* Y2CH2 [P-3m1, trigonal], B incorporated on the C sublattice, 1 of 6 replaced: PBE (remark: doubtful: it includes the strain energy of another functional's geometry) substitution energy 1.6 eV
* CdZnSSe [P3m1, trigonal], Te incorporated on the S sublattice, 1 of 9 replaced: BLYP+D3 (remark: doubtful: it includes the strain energy of another functional's geometry) substitution energy 0.9 eV
* GeSiO4 [Cmmm, orthorhombic], N incorporated on the O sublattice (next to 2 Ge and 1 Si), 1 of 16 replaced: PBEsol substitution energy 4.4 eV
* Ge3Si5 [Pm], C substituting for Ge (site 2 of 3), 1 in 12: LDA (remark: doubtful: it includes the strain energy of another functional's geometry) substitution energy 1.6 eV
* InPS4 [I-4, tetragonal], Si incorporated on the P sublattice, 1 of 5 replaced: r2SCAN+D3(BJ)-ATM substitution energy 0.1 eV
* NaAlSi [P4/nmm, tetragonal], Ga incorporated on the Si sublattice, 1 of 8 replaced: r2SCAN substitution energy 0.2 eV
* BaNbO3 [P63/mmc, hexagonal], Cs incorporated on the Ba sublattice (site 1 of 2), 1 of 6 replaced: LDA substitution energy 2.0 eV
* Pt2SSe3 [P3m1], Te substituting for Se (site 1 of 3), 1 in 12: r2SCAN (remark: doubtful: it includes the strain energy of another functional's geometry) substitution energy 0.2 eV
* hexagonal CsCdBr3, Al incorporated on the Cd sublattice, 1 of 6 replaced: PBEsol substitution energy 0.6 eV
* InN, Zr incorporated on the In sublattice, 1 of 18 replaced: PBE (remark: doubtful: it includes the strain energy of another functional's geometry) substitution energy -3.5 eV
* Mg3PAs [Pm], Sb substituting for Mg (site 1 of 3), 1 in 18: PBEsol substitution energy 3.0 eV
* LiCd [Fd-3m, cubic], Mn incorporated on the Li sublattice, 1 of 16 replaced: LDA substitution energy 2.0 eV
* Si2CGe [P3m1, trigonal], P incorporated on the C sublattice (site 1 of 2), 1 of 8 replaced: LAK (remark: doubtful: it includes the strain energy of another functional's geometry) substitution energy -0.6 eV
* AlBN2, Ge incorporated on the B sublattice in a sheet, 1 of 8 replaced: PET-OMat-S (machine-learned potential) substitution energy 2.5 eV
* TaAs [I41md, tetragonal], Ge incorporated on the As sublattice, 1 of 18 replaced: SevenNet-0 (machine-learned potential) substitution energy 0.3 eV
* MnFe2Al [I4/mmm], Cu substituting for Mn, 1 in 8: SevenNet-l3i5 (machine-learned potential) substitution energy 1.0 eV
* Ge3Si3N8 [P-6, hexagonal], O incorporated on the N sublattice (next to 3 Ge), 1 of 16 replaced: LAK (remark: doubtful: it includes the strain energy of another functional's geometry) substitution energy 0.1 eV
* BaZnSbF [P4/nmm, tetragonal], Li incorporated on the Zn sublattice, 1 of 8 replaced: MACE-MPA-0 (machine-learned potential) substitution energy -0.4 eV
* Si2GeSn [P-4m2], Bi substituting for Ge, 1 in 8: PBEsol substitution energy 1.2 eV
* PtHgSn [F-43m], Zn substituting for Pt, 1 in 8: PBEsol substitution energy 0.6 eV
* half-Heusler ScPtSb, Ca incorporated on the Sc sublattice, 1 of 16 replaced: PET-OMAD-S (machine-learned potential) substitution energy 0.7 eV
* B2 CoSi, Ir incorporated on the Co sublattice, 1 of 16 replaced: PBE substitution energy 0.5 eV
* In2NAs [R3m, rhombohedral], Hg incorporated on the In sublattice (3-fold site), 1 of 14 replaced: LDA (remark: doubtful: it includes the strain energy of another functional's geometry) substitution energy 1.0 eV
* Pt2Si3C3Sn2 [P3m1, trigonal], N incorporated on the C sublattice (next to 1 Si), 1 of 12 replaced: MACE-MPA-0 (machine-learned potential) substitution energy -2.0 eV
* CdI2-type PtSe2, Cl incorporated on the Se sublattice, 1 of 18 replaced: LDA (remark: doubtful: it includes the strain energy of another functional's geometry) substitution energy 0.2 eV
* spinel Si3N4, Al incorporated on the Si sublattice (4-fold site), 1 of 12 replaced: PBE substitution energy 1.3 eV
* NaLiTa2O6 [R3], Pb substituting for Na, 1 in 4: LDA (remark: doubtful: it includes the strain energy of another functional's geometry) substitution energy 3.3 eV
* Y2CdS4 [I41/amd, tetragonal], Tl incorporated on the Cd sublattice, 1 of 4 replaced: LDA substitution energy 1.0 eV
* YCo2Ge2 [I4/mmm, tetragonal], Pd incorporated on the Co sublattice, 1 of 10 replaced: PET-OMat-S (machine-learned potential) substitution energy -0.2 eV
* HfPN3 [Amm2, orthorhombic], Ge incorporated on the P sublattice, 1 of 6 replaced: PBEsol substitution energy 2.0 eV
* Ti2CoAuGe2 [Pmn21, orthorhombic], Zn incorporated on the Au sublattice, 1 of 4 replaced: PET-OMat-S (machine-learned potential) substitution energy 0.0 eV
* Pt2S2SeTe [Pm, monoclinic], I incorporated on the Se sublattice, 1 of 4 replaced: PET-MAD-S 1.6 (machine-learned potential) (remark: doubtful: it includes the strain energy of another functional's geometry) substitution energy 0.9 eV